Simulation summary

| Compound | Symmetry | Functional | Result | measured |
|---|---|---|---|---|
| Sc2Zn3Al | P6_3/mmc, No. 194 | r2SCAN meta-GGA | wavelength (dip in reflectance) 400 nm; reflectance (dip in reflectance) 37 % | - |
| Rb2NaUCl6 | P2_1/c, No. 14 | r2SCAN+U | sizes of spin moments (with spin-orbit coupling, U) 2.61 μB; net spin moment (with spin-orbit coupling) 2.90 μB per formula unit | - |
| MgPtO2 | Cmmm, No. 65 | r2SCAN meta-GGA | volume 11.2 Å³/atom | - |
| K3Bi3US8 | R-3m, No. 166 | r2SCAN+rVV10 shifted to the HSE06 gap | theoretical onset above band gap 0.70 eV; onset of direct absorption at 10 per μm 4.18 eV; direct absorption at 589 nm 0.00 per μm; efficiency of an ideal solar cell 0.5 μm thick by direct absorption 4.6 % | - |
| NiV2Te2O10 | P-1, No. 2 | r2SCAN+U | electron effective mass 4.90 m_e | - |
| Y4CSe3 | Cmmm | r2SCAN meta-GGA | unscreened plasma energy of free electrons 3.23 eV; least unscreened plasma energy over polarisations 2.98 eV; lowest plasmon 16.76 eV; sunlight absorbed by an opaque piece 63 %; daylight through a 10 nm film 60 %; width of hyperbolic range 0.00 eV | - |
| Sr8As5Br | I-4 | r2SCAN+rVV10 | electron effective mass 0.34 m_e | - |
| YNbGe | I4/mmm, No. 139 | r2SCAN meta-GGA | shear modulus 49.2 GPa; Young's modulus 128 GPa; Poisson ratio 0.30; density 6.67 g/cm³; hydrostatic bulk modulus 105 GPa; universal anisotropy index 4.7 | - |
| FeSb2O4 | P4_2/m, No. 84 | r2SCAN+U | energy above hull 136 meV/atom; density 5.12 g/cm³; formation energy with spin-orbit coupling -1.369 eV/atom | FeSb2O4 (schafarzikite, P42/mbc): density 5.53 g/cm³ (single crystal) |
| Ca3Ni4Si4N3 | I4/mmm, No. 139 | r2SCAN meta-GGA | volume 13.8 Å³/atom | - |
| KNa2Ni2O4 | P2_1/c, No. 14 | r2SCAN+U | energy above hull 12 meV/atom; density 3.55 g/cm³ | - |
| YVRu2 | P4/mmm, No. 123 | r2SCAN meta-GGA | interband ε2 (0.5 eV) 49; interband ε2 (0.75 eV) 33; interband ε2 (1 eV) 31; interband ε2 (1.25 eV) 42; interband ε2 (1.5 eV) 43; interband ε2 (2 eV) 36 | - |
| PaIrPd2 | P4/mmm, No. 123 | r2SCAN meta-GGA | field gradient Vzz (Pd) -9.85 ×10²¹ V/m²; field gradient's asymmetry (Pd) 0.05; quadrupole coupling size (Pd) 157 MHz; highest NQR line (Pd) 47.1 MHz | - |
| Yb3Pd4 | R-3, No. 148 | r2SCAN meta-GGA | theoretical band gap 0.00 eV | - |
| Sc2Zn3In3 | Pm, No. 6 | r2SCAN meta-GGA | interband ε2 (0.5 eV) 49; interband ε2 (0.75 eV) 42; interband ε2 (1 eV) 36; interband ε2 (1.25 eV) 36; interband ε2 (1.5 eV) 31; interband ε2 (2 eV) 24 | - |
| YZr2InN | P4/mmm | r2SCAN meta-GGA | mean Bader basin volume (Y) 15.6 Å³; mean Bader basin volume (Zr) 17.9 Å³; mean Bader basin volume (In) 32.8 Å³; mean Bader basin volume (N) 13.4 Å³ | - |
| CsTaSBr4 | C2, No. 5 | HSE06 hybrid DFT | theoretical least direct gap 3.24 eV; theoretical band gap with spin-orbit coupling 3.01 eV; theoretical least direct gap with spin-orbit coupling 3.18 eV | - |
| CsBa2Cl5 | P2_1/c, No. 14 | r2SCAN+rVV10 | formation energy -2.86 eV/atom | - |
| Fr5AmO6 | C2/m, No. 12 | r2SCAN meta-GGA | electron density of states mass 5.1 m_e; effective density of conduction states at 300 K 2.9e+20 per cm³; distance to the next conduction band of its spin 0.01 eV; distance to the conduction bottom of the other spin 0.97 eV; hole mass 9.2 m_e; hole density of states mass 6.1 m_e | - |
| FePd2Pt | P2_1/m, No. 11 | r2SCAN meta-GGA | magnetic moment 1.10 μB/atom | - |
| K2Cu2ThS4 | C2/m, No. 12 | r2SCAN meta-GGA | electron density of states mass 1.7 m_e; effective density of conduction states at 300 K 5.6e+19 per cm³; distance to the next conduction band 0.89 eV; hole mass 1.3 m_e; hole density of states mass 3.2 m_e; effective density of valence states at 300 K 1.5e+20 per cm³ | - |
| Zr5CBi3 | P63/mcm | r2SCAN meta-GGA | electrons per atom (filled shells, Bi 6p) 3.5; band centre from the Fermi level (filled shells, Bi 6p) -3.89 eV | - |
| Ba2Pt4CuAs3 | P-4m2 | r2SCAN meta-GGA | mean interband ε2 from 800 to 2500 nm 18 | - |
| VRh4Zn2In | P4/mmm | r2SCAN meta-GGA | field gradient Vzz (In) -1.17 ×10²¹ V/m²; field gradient's asymmetry (In) 0.00; quadrupole coupling size (In) 21.9 MHz; highest NQR line (In) 3.65 MHz | - |